First-principles data

compound & space group & system & method & remark & result \\
\hline
barium strontium titanium oxide BaSr$_{3}$Ti$_{4}$O$_{12}$ & Im-3m & - & HSE & - & formation energy -3.26 eV per atom \\
CaThGe$_{3}$O$_{9}$ & R-3 & neutral O vacancy, O-rich growth conditions & r²SCAN & - & formation energy 4.94 eV \\
scandium indium gallium oxide ScIn$_{2}$GaO$_{6}$ & R3 & - & r²SCAN & - & net magnetic moment 0.00 μB per atom \\
Nd2Ti3O9 & Cm & (20-1) surface & r²SCAN & - & surface energy 1.13 J/m² \\
Li$_{3}$Sb(OH)$_{6}$Cl$_{2}$ & C2 & - & HSE & - & calculated band gap 5.83 eV \\
lithium aluminum oxide Li$_{15}$Al$_{16}$O$_{32}$ & R-3m & - & r²SCAN & - & bulk modulus 150 GPa \\
CrB-type YCo & Cmcm & - & r²SCAN & - & volume 20.9 Å³ per atom \\
ordered Mg$_{0.5}$Cd$_{0.5}$Te & P-4m2 & - & r2SCAN+rVV10 & - & shear modulus 12 GPa; Young's modulus 30 GPa \\
intermetallic Pd$_{2}$ZnAl & I4/mmm & - & r²SCAN & - & density 9.01 g/cm³; energy above competing phases 16 meV/atom; cohesive energy 4.06 eV/atom; states at Fermi level 0.35 per eV per atom \\
magnesium tungsten oxide MgWO$_{4}$ & P-1 & (100) facet & r²SCAN & - & surface energy 0.42 J/m² \\
kyanite (Al$_{2}$SiO$_{5}$) & P-1 & (001) facet & band alignment in G0W0 (on r2SCAN's bands) & about 0.7 eV less on a face of like energy & ionisation energy by G0W0 at the most stable face 10.15 eV; electron affinity by G0W0 at the most stable face 0.75 eV \\
(22-1) Zr$_{8}$O$_{3}$N$_{2}$ surface & C2/m & - & r²SCAN & - & surface energy 1.82 J/m² \\